Simulation summary

rev-vdW-DF2 predicts that the band of the O-H stretch of hydrogen-bonded OH bonded to Hf and Si (one mode per cell) at the reacting site before the step O-HfBr3* + NH3 → O-HfBr2(NH2)* + HBr (earlier: HfBr4 binds at O-H and loses Br as HBr) on α-cristobalite SiO$_{2}$(101) surface with 4.9 single silanol groups per nm² (in-plane cell area of 1.6 nm²) (remark: not checked against measurements) has an integrated IR absorption intensity per cell, polarised along the surface normal of 1.8 km/mol.

r2SCAN+rVV10 predicts that the band of the C-C stretch of CH2 bonded to C and Ru (mixed with the C-C stretch of CH3 bonded to C; the lower in wavenumber of 2 such; one mode per cell) at the reacting site after the step Ru(dmbd)(CO)3 → Ru(dmbd)(CO)2* + CO (dmbd = 2,3-dimethylbutadiene) on β-Si$_{3}$N$_{4}$(0001) with NH$_{2}$ and NH coverages of 6.0 and 6.0 nm⁻² (in-plane cell area of 1.5 nm²) (remark: not checked against measurements; the product may have lower forms) has an integrated IR absorption intensity per cell, polarised along the surface normal of 0.2 km/mol.

GGA-PBEsol predicts that the band of the Si-O stretch of O bonded to Mo and Si (one mode per cell) at the reacting site after the step MoO2Cl2 → MoO2Cl* + Cl* on adsorbate-free Si(100) with tilted dimers in a p(2×2) arrangement (in-plane cell area of 1.2 nm²) (remark: not checked against measurements; the product may have lower forms) has an integrated IR absorption intensity per cell, polarised along the surface normal of 13 km/mol.